1. NbW (Cmmm), -0.75% uniaxial strain along [010]: optB88-vdW (remark: without LO-TO splitting) highest-frequency Γ mode without LO–TO splitting 226 cm⁻¹
2. La2S2Se (P-3m1): PBE+D3(BJ) (remark: without LO-TO splitting) highest-frequency Γ mode without LO–TO splitting 260 cm⁻¹
3. tetragonal ordered SnS<sub>0.25</sub>Se<sub>0.75</sub> (P4/mmm, #123): PBE (remark: without LO-TO splitting) highest-frequency Γ mode without LO–TO splitting 160 cm⁻¹
4. PbCd3S4 (R3m): PET-MAD-S 1.6 (machine-learned potential) (remark: without LO-TO splitting) highest-frequency Γ mode without LO–TO splitting 298 cm⁻¹